r2SCAN+rVV10 predicts that polar orthorhombic (Pca21) Hf0.5Zr0.5O2 with Sc on 3.12% of the cation sites and F on 1.56% of the anion sites (stress-free, one quasi-random Zr16Hf15ScO63F cell) has a mean Born effective charge of Sc of 3.96 e, a mean Born effective charge of Hf of 5.24 e, a mean Born effective charge of Zr of 5.32 e, a mean Born effective charge of O of -2.64 e and a mean Born effective charge of F of -1.55 e.